When CsCuS (Cmcm) is calculated with DD-r2SCANH with spin-orbit coupling, the calculated band gap is 3.54 eV.